Simulation summary

crystal & space group & system & theory & result \\
\hline
InI & Cmcm & (001) surface, 9.4 Å film & PBEsol & mean distance to the closest neighbouring atom 3.162 angstrom; slab thickness between the outermost nuclei 7.107 angstrom; closest atom–atom distance 3.132 angstrom \\
ZrWC2 & - & (11-20) film, about 9 Å thick (on the ordered crystal's own axes), with V for the outermost W & PBEsol & mean distance to the closest neighbouring atom 2.112 angstrom; vertical height h between the lowest and highest atoms 7.859 angstrom; nearest-neighbor distance between a substituted site and the rest of the film 1.962 angstrom \\
ordered MoS0.5Se1.5 & Cm & atomically thin sheet, 2 layers & PBE+D3(BJ) & mean distance to the closest neighbouring atom 2.464 angstrom; vertical height h between the lowest and highest atoms 9.714 angstrom; avg. interlayer spacing 6.310 angstrom \\
InBi & P4/nmm & (100) surface, 5.0 Å film & PBE & mean distance to the closest neighbouring atom 3.223 angstrom; slab thickness between the outermost nuclei 2.739 angstrom; closest atom–atom distance 3.223 angstrom \\
InGa2As3 & Imm2 & (100) slab, 6.1 Å film & LDA & mean distance to the closest neighbouring atom 2.460 angstrom; slab thickness between the outermost nuclei 4.678 angstrom; closest atom–atom distance 2.412 angstrom \\
chalcopyrite AgInSe2 & I-42d & (110) surface, 8.6 Å film & r2SCAN & mean distance to the closest neighbouring atom 2.565 angstrom; slab thickness between the outermost nuclei 7.502 angstrom; closest atom–atom distance 2.496 angstrom \\
TaMoN & P4/nmm & (100) surface, 6.1 Å film & PBEsol & mean distance to the closest neighbouring atom 2.084 angstrom; slab thickness between the outermost nuclei 4.619 angstrom; closest atom–atom distance 2.003 angstrom \\
NiMg & Pm-3m & (110) slab, 6.4 Å film & PBEsol & mean distance to the closest neighbouring atom 2.540 angstrom; slab thickness between the outermost nuclei 4.508 angstrom; closest atom–atom distance 2.463 angstrom \\